Simulation summary

LDA predicts that NiCoSi4 in R-3m, rhombohedral has a density of states within about 0.2 eV of the Fermi level of 0.173 states/eV per atom.
rev-vdW-DF2 gives 1T-TiS2 a density of states within about 0.2 eV of the Fermi level of 0.176 states/eV per atom, a mean Fermi velocity of 2.933 10⁵ m/s, a shear modulus (Hill average) of 31.06 GPa, a Young's modulus (Hill average) of 74.47 GPa, an elastic constant C11 of 143.4 GPa and an elastic constant C12 of 28.71 GPa.
TPSS gives ordered PdSi0.25Ge0.75 in Pm, monoclinic a density of states within about 0.2 eV of the Fermi level of 0.254 states/eV per atom.
PBEsol predicts that La2FeAlO6 in R-3, rhombohedral (under uniaxial strain of -4.5% in the [0001] direction, other dimensions fixed) (remark: doubtful) has a density of states within about 0.2 eV of the Fermi level of 0.473 states/eV per atom, a spin polarisation near the Fermi level of -99.99 %, a largest spin moment on one atom of 0.869 μB and an energy relative to the unstrained cell of 27.46 meV/atom.